Calculations on the monoclinic C$_7$Ta$_6$W(100) surface [C2/m, monoclinic] (9.8 Å thin film) with HLE17 yield a work function of 4.5 eV.
Calculations on an isolated sheet of rhombohedral Pd$_2$PtSe$_3$Te$_3$ [R3, rhombohedral] (3-layer stack) with r2SCAN+D3(BJ) (remark: doubtful) yield a work function of 4.5 eV.